At the r²SCAN+SOC level, MoZn3 in P4/mmm shows a mean density of states in a window of roughly ±0.2 eV centred on E_F of 0.444 states/eV per atom and an average v_F of 5.181 10⁵ m/s.

According to DD-RSH-CAM, GaAl2BN4 in I-4 (under biaxial strain of -3% in the (001) plane) has a computed minimum direct band gap of 5.237 eV.

According to PBEsol+DMFT, TaNb2Si6 in C222 has a largest local d moment surviving at long times in the paramagnet of 0.076 μB, a highest instantaneous on-site magnetic moment of the d electrons of 1.710 μB and a quasi-particle mass in units of the bare band mass of 1.043.

At the DFT (r2SCAN) level, ordered Sc3SiTe1.5Se0.5 in C2 shows a formation energy per atom of -1.28 eV/atom.

At the MACE-MPA-0 (machine-learned potential) level, Sr5Mg in R32 shows a formation energy per atom of 0.06 eV/atom.

According to PET-OMat-S (machine-learned potential), Hf4GeSn3 in P-43m (on the lattice of Pb4GeSn3) (remark: without LO-TO splitting) has a highest optical phonon frequency at Γ of 151 cm^-1.

At the DFT (r2SCAN) level, Mg3TaN3 in Cmcm (under biaxial strain of -1% in the (100) plane) shows a distance from nitrogen to the furthest atom in its first coordination sphere of 2.340 angstrom and a relative change in the (100) interplanar spacing of 0.930 %.

At the DFT-PBEsol level, Ti2NbSn in Fm-3m shows a ρ(300 K) of 32.1 μΩ-cm.